- (HfO2)0.582(Al2O3)0.199(La2O3)0.142(Nb2O5)0.078 glass: r²SCAN+rVV10 (remark: a learned potential made the glass) dens. 6.660 g cm⁻³, elastic modulus 114 GPa, mean number of nearest neighbours around a cation 5.96, mean bond length 2.133 angstrom, formation energy relative to the pure elements -3.51 eV/atom
- amorphous Sn46Zn28Si26 oxide: r2SCAN (remark: a learned potential made the glass) DC dielectric constant 11.9
- In20Ge8Te72 glass (at.%): r²SCAN+rVV10 (remark: a learned potential made the glass) dens. 5.641 g cm⁻³, elastic modulus 22.0 GPa, mean coordination number ⟨r⟩ 2.90, mean bond length 2.816 angstrom, formation energy relative to the pure elements -0.116 eV/atom
- As22Se65.5S12.5 glass (at.%): r²SCAN+D3 (remark: a learned potential made the glass) energy of formation (E_form) 0.0241 eV/atom